DFT results

Within SevenNet-0 (machine-learned potential), a neutral germanium-on-arsenic antisite defect in La4GeAsS2 in P2/m (32-site supercell, all Δμ = 0 relative to the elemental phases) is found to have a formation energy E_f of 1.53 eV.
Scandium at the strontium position in SrCaZn2Sn2 intermetallic in P3m1 (1 out of 4) was studied in r2SCAN (remark: doubtful: it includes the strain energy of another functional's geometry), where its substitution energy equals 0.98 eV.
Within HSE06, a (11-20) surface slab of In4P3As (around 10 Å thick, {110} surface in the parent cubic setting, substitutional N on the outermost As sites) is found to have an E_vac − E_CBM of 4.00 eV.
Within HSE06, the (100) surface of Fe5Ir in Cmmm (8.1 Å film) is found to have a calculated electronic band gap of 0.00 eV.